Simulation summary

According to DFT (r2SCAN), AuGa2 on CdTe(110) has an interface energy E_int of 0.494 J/m2.
According to r2SCAN+rVV10 with HSE06 band edges, an InSe(0001) [P6_3/mmc]/Ba2NF(01-12) [R-3m] junction, lattice match 2 has a VBM of InSe relative to Ba2NF of -0.974 eV and a CBM of InSe relative to Ba2NF of -1.69 eV.
At the r2SCAN+rVV10 with HSE06 band edges level, a NiBr2(0001) [R-3m]/Cs2ZrCl6(111) [Fm-3m] junction shows a VBM of NiBr2 relative to Cs2ZrCl6 of 0.543 eV and a CBM of NiBr2 relative to Cs2ZrCl6 of -1.10 eV.
At the r2SCAN+rVV10 with HSE06 band edges level, an Y2GeO5(110) [C2/c]/SnO2(100) [P4_2/mnm] junction, lattice match 2 shows a VBM of Y2GeO5 relative to SnO2 of 0.491 eV and a CBM of Y2GeO5 relative to SnO2 of 3.50 eV.
At the r2SCAN+rVV10 level, AlInN2(010) [Pmc2_1] [wurtzite (10-10)]/GaP(100) [F-43m], lattice match 2 shows a work of separation per unit area of 1.95 J/m2, a smallest cross-interface atomic separation of 1.90 angstrom and an interface dipole of -0.198 eV.
According to HSE06 + spin-orbit coupling, Mg0.1875Zn0.8125O/Mg0.375Zn0.625O on ZnO(0001) (remark: this method failed a lab check: barrier for holes) has a VBM of Mg0.1875Zn0.8125O relative to Mg0.375Zn0.625O of 0.221 eV.
At the DFT (r2SCAN) level, BaZnOS [Cmcm] shows a shear modulus G of 39 GPa and a modulus of elasticity in tension of 99 GPa.
According to r2SCAN+rVV10 with HSE06 band edges, a BaNb2O6(010) [C222_1]/AlNbO4(110) [C2/m] junction has a VBM of BaNb2O6 relative to AlNbO4 of -0.172 eV and a CBM of BaNb2O6 relative to AlNbO4 of -0.946 eV.